{"compound": "SrLa₂Cu₃Ag₃", "space_group": "P6̄2m, #189", "system": "+1.6% uniaxial deformation along [112̄0], cell otherwise fixed", "method": "r2SCAN meta-GGA", "density of states N(E) averaged over approximately E_F ± 0.2 eV [states/eV per atom]": 0.632, "ΔE vs. the undeformed cell [meV per atom]": 1.637, "longitudinal stress in uniaxial tension (+) or compression (−) [GPa]": 1.409}
{"compound": "Co₂CuAl₄", "space_group": "C2/m, #12", "method": "DFT (PBEsol)", "density of states N(E) averaged over approximately E_F ± 0.2 eV [states/eV per atom]": 0.713, "spin polarisation near the Fermi level [%]": -22.15, "largest single-site spin moment (m_max) [Bohr magnetons]": 0.343}
{"compound": "TiIr₅", "space_group": "F4̄3m, #216", "method": "HSE06 hybrid DFT", "density of states N(E) averaged over approximately E_F ± 0.2 eV [states/eV per atom]": 0.804}
{"compound": "V₅Pd", "space_group": "P4/mmm, #123", "system": "under biaxial strain of +1.6% in the (001) plane", "method": "optB88-vdW", "density of states N(E) averaged over approximately E_F ± 0.2 eV [states/eV per atom]": 1.172}
{"compound": "CaSn₃", "space_group": "Pm3̄m, #221", "method": "r2SCAN meta-GGA", "remark": "doubtful", "density of states N(E) averaged over approximately E_F ± 0.2 eV [states/eV per atom]": 0.309, "average Fermi velocity [10⁵ m/s]": 5.523}
{"compound": "PtZn₇", "space_group": "Fm3̄m, #225", "method": "DFT (PBEsol)", "density of states N(E) averaged over approximately E_F ± 0.2 eV [states/eV per atom]": 0.229}
{"compound": "PdCu₂Sn₄", "space_group": "C2/m, #12", "method": "r2SCAN meta-GGA", "density of states N(E) averaged over approximately E_F ± 0.2 eV [states/eV per atom]": 0.325}
{"compound": "Si₅C₂Sn₃", "space_group": "Cm, #8", "system": "under uniaxial strain of +2% in the [010] direction", "method": "BEEF-vdW", "density of states N(E) averaged over approximately E_F ± 0.2 eV [states/eV per atom]": 0.194}